Computed values

We ran revPBE on hexagonal Hf3As2S3 [P-62m] and found that its V/N is 21 Å³ per atom.
When ZrWC [P3m1] is calculated with PET-MAD-S 1.6 (machine-learned potential), the lowest ω_opt(Γ) (< 0 if imaginary) is 120.4 cm^-1.
We ran PBEsol on substitutional W on the Re site (WRe) in tetragonal Ti2ReB2 [P4/mbm] (site fraction 1/6) and found that its substitution energy is 0.9 eV.
When the (100) surface of ZnSiO3 [C2/m] (11.8 Å film) is calculated with PBEsol, the calculated E_g is 1.5 eV.
We ran LDA on a (010)-oriented film of TiAl2 (with a thickness of about 12 Å) and found that its work function is 4.5 eV.
When the (11-20) face of WC-type MoN [P-6m2] (8.6 Å thick film) is calculated with PBEsol (remark: doubtful: it includes the strain energy of another functional's geometry), the specific surface energy is 2.2 J m-2.
We ran rSCAN on Sn substituting for In (site 1 of 6) in In6N5P [P3m1] (16.7% Sn) (remark: doubtful) and found that its electronic DOS in a window of about ±0.4 eV centered on the Fermi energy is 0.177 states/eV per atom.
When the (100) face of orthorhombic Ga3As2Sb [Imm2] (6.2 Å thick film) is calculated with PET-OMat-S (machine-learned potential), the specific surface energy is 0.5 J m-2.
When the (110) face of rock salt YN [Fm-3m] (8.7 Å thick film) is calculated with PBE, the avg. NN distance r_NN is 2.331 Å, the vertical distance between the film's topmost and bottommost nuclei is 6.710 Å and the smallest interatomic separation is 2.290 Å.
When the (11-20) surface of NbP [P-6m2] (11.5 Å film) is calculated with PBE (remark: doubtful: it includes the strain energy of another functional's geometry), the specific surface energy is 2.4 J m-2.
We ran revPBE on the (100) face of orthorhombic Si3GeSn2 [Imm2] (H-capped slab of thickness 4.1 Å) and found that its electron affinity χ is 3.3 eV.
When the (110) face of zinc blende InBi (7.3 Å thick film) is calculated with PBE, the ionisation energy is 4.2 eV.
We ran PBE on substitutional N on the B site (NB) in hexagonal Ti3B2Si [P63/mmc] (doped with 8.33% nitrogen) and found that its electronic DOS in a window of about ±0.4 eV centered on the Fermi energy is 0.537 states/eV per atom.
When a neutral native S interstitial (S_i) in trigonal W4SSe7 [P3m1] (36-atom supercell, referenced to the pure elements) is calculated with rev-vdW-DF2, the defect formation enthalpy ΔH_f is 1.3 eV.
When monoclinic Ge2SiP3 [Cm] is calculated with r2SCAN+rVV10 (remark: doubtful: it includes the strain energy of another functional's geometry), the formation enthalpy is 0.0 eV per atom.
We ran PBEsol on a neutral Si vacancy (site 2 of 4) in TaSiC2 [P3m1] (48-atom cell, from the pure elements) and found that its defect formation enthalpy ΔH_f is 6.7 eV.
We ran optB88-vdW on a neutral Zr-on-Hf antisite in HfZrS4 [P2/m] (24-atom cell, from the pure elements) (remark: doubtful: it includes the strain energy of another functional's geometry) and found that its defect formation enthalpy ΔH_f is 0.2 eV.
We ran r2SCAN on orthorhombic Fe2CoNiB2 [Fmm2] and found that its electronic DOS in a window of about ±0.4 eV centered on the Fermi energy is 0.586 states/eV per atom, its spin polarization near the Fermi level is -50.12 % and its maximum local spin moment is 2.304 Bohr magnetons.
We ran LDA on substitutional N on the O site (NO) (site 2 of 2) in trigonal ScCu2InO4 [P-3m1] (doped with 6.25% nitrogen) (remark: doubtful) and found that its calculated largest gap near E_F is 1.219 eV.
When Pd2CoCuIn8 [P422] is calculated with PET-OMat-S (machine-learned potential), the Debye temperature derived from elastic moduli is 174.8 K.
When triclinic SnGeSi2O8 [P1] is calculated with PBEsol, the effective mass of electrons is 0.71 m0.
When the (11-20) face of rhombohedral Li2SbNbO6 [R-3] (5.2 Å thick film) is calculated with MACE-MPA-0 (machine-learned potential), the specific surface energy is 0.8 J m-2.
When a 2D form of tetragonal CdTeMoO6 [P-421m] (1 monolayer) is calculated with TPSS, the effective mass of electrons is 1.09 m0.
We ran LDA on substitutional Se on the Cl site (SeCl) in tetragonal Rb2ClI [P4/mmm] (site fraction 1/8) and found that its net spin magnetisation per cell is 1 Bohr magnetons and its maximum local spin moment is 0.714 Bohr magnetons.